Computed values

Q: What does hybrid DFT (HSE06) give for an As substitutional on Si in Sr2Ir2GaSi (P4mm, tetragonal) (1 out of 4)?
A: The DOS within ~0.4 eV of EF is 0.430 states/eV per atom.

Task: estimate the r2SCAN+SOC result for a Nb substitutional on vanadium in VMo4 (R-3m, rhombohedral) (1 out of 7) (remark: doubtful: it includes the strain energy of another functional's geometry).
Answer: substitution energy 0.18 eV

Task: estimate the GAM result for a Cu substitutional on Pt in BaPtTe (P63/mmc, hexagonal) (1 out of 8).
Answer: computed HOMO-LUMO energy gap ΔEHL 0.000 eV

Q: What does DFT (r2SCAN) give for a neutral Sb-on-In antisite (site 6 of 6) in In6GaSb7 (P1) (28-atom cell, from the pure elements) (remark: doubtful)?
A: The E_form is 1.72 eV.

Task: estimate the DFT (r2SCAN) result for a Cd substitutional on Sn in strontium orthostannate (P42/ncm, tetragonal) (1 out of 4) (remark: doubtful: the moment doesn't fit the electron count, so bands are partly filled on this k-mesh).
Answer: total spin moment ms of the cell 1.875 μ_B and largest atomic spin magnetic moment 0.322 μ_B

Task: estimate the MS0 result for neutral C in an interstitial position in TiNb2Ru4Al (R-3m, rhombohedral) (32-site supercell).
Answer: DOS within ~0.4 eV of EF 0.332 states/eV per atom

Q: What does DFT (PBEsol) give for a neutral Al-on-Ir antisite defect (next to 4 Al and 8 Ir) in Ir6InAl (P4/mmm, tetragonal) (32-site supercell)?
A: The DOS within ~0.4 eV of EF is 0.953 states/eV per atom.

Q: What does PET-OMat-S (machine-learned potential) give for the YbZnSn(10-10) surface (P63mc, hexagonal) (film thickness 11.9 Å)?
A: The γ_surf is 0.83 J/m2.